DFT results

[HSE06+SOC] Hf2TiNi2Pd2As4 (Pm), mobile electrons: Seebeck coefficient at 900 K (doping 1e+18 per cm³) = -3 μV/K, Seebeck coefficient at 900 K (doping 1e+19 per cm³) = -4 μV/K, Seebeck coefficient at 900 K (doping 1e+20 per cm³) = -14 μV/K, Seebeck coefficient at 900 K (doping 1e+21 per cm³) = -62 μV/K
[r2SCAN+SOC] Sr2AgCuO4 (P4/mmm), mobile electrons (remark: The undoped crystal's own electrons and holes change the coefficient by 10 μV/K or more up to 10²¹ per cm³ at 300 K, up to 10²¹ at 600 K and up to 10²¹ at 900 K, and the second set's often at heavier doping and lower temperature too. Those values, of which some even have their sign reversed, hang on the overlap, and on giving electrons and holes the same relaxation time. r2SCAN can close a real gap. HSE06 gives these bands no gap): Seebeck coefficient at 900 K (doping 1e+18 per cm³) = 18 μV/K, Seebeck coefficient at 900 K (doping 1e+19 per cm³) = 18 μV/K, Seebeck coefficient at 900 K (doping 1e+20 per cm³) = 18 μV/K, Seebeck coefficient at 900 K (doping 1e+21 per cm³) = 19 μV/K
[r2SCAN+SOC] KC3O5N4H (P-1), mobile electrons (remark: The electrons are so heavy that they may hop rather than move in bands, which the calculation assumes): Seebeck coefficient at 900 K (doping 1e+18 per cm³) = -793 μV/K, Seebeck coefficient at 900 K (doping 1e+19 per cm³) = -595 μV/K, Seebeck coefficient at 900 K (doping 1e+20 per cm³) = -396 μV/K, Seebeck coefficient at 900 K (doping 1e+21 per cm³) = -191 μV/K
[r2SCAN+SOC] Ti3O3N2 (Cmcm), mobile electrons: Seebeck coefficient at 900 K (doping 1e+18 per cm³) = -730 μV/K, Seebeck coefficient at 900 K (doping 1e+19 per cm³) = -532 μV/K, Seebeck coefficient at 900 K (doping 1e+20 per cm³) = -336 μV/K, Seebeck coefficient at 900 K (doping 1e+21 per cm³) = -151 μV/K